DFT results

- monoclinic ordered In₀.₈Ga₀.₂As₀.₆Sb₀.₄ (space group Cm): DFT-PBE mixing enthalpy with respect to Cm In₅As₃Sb₂ and Cm Ga₅As₃Sb₂ 11.94 meV per atom